DFT results

r²SCAN gives Y$_3$Ni$_4$B$_4$C$_3$ (I4/mmm) an imaginary part of the interband dielectric function averaged over 800–2500 nm of 19.4, a mean absorption cross section per unit volume of a small sphere in water at wavelengths from 700 to 1350 nm of 6.72 μm² per μm³ and a mean absorption cross section per unit volume of a small sphere in water at wavelengths from 400 to 700 nm of 16.9 μm² per μm³.
r²SCAN gives Co$_3$Ni (Pm$\bar{3}$m) an imaginary part of the interband dielectric function averaged over 800–2500 nm of 35.3, a mean absorption cross section per unit volume of a small sphere in water at wavelengths from 700 to 1350 nm of 3.6 μm² per μm³ and a mean absorption cross section per unit volume of a small sphere in water at wavelengths from 400 to 700 nm of 13.3 μm² per μm³.
r²SCAN gives Sr$_3$Pt$_3$Si (Pmmn) an imaginary part of the interband dielectric function averaged over 800–2500 nm of 25.0, a mean absorption cross section per unit volume of a small sphere in water at wavelengths from 700 to 1350 nm of 6.8 μm² per μm³ and a mean absorption cross section per unit volume of a small sphere in water at wavelengths from 400 to 700 nm of 22.3 μm² per μm³.
r²SCAN predicts that La$_2$In$_3$Sn$_3$ (Pmmm) has an imaginary part of the interband dielectric function averaged over 800–2500 nm of 46.6, a mean absorption cross section per unit volume of a small sphere in water at wavelengths from 700 to 1350 nm of 3.18 μm² per μm³ and a mean absorption cross section per unit volume of a small sphere in water at wavelengths from 400 to 700 nm of 15.4 μm² per μm³.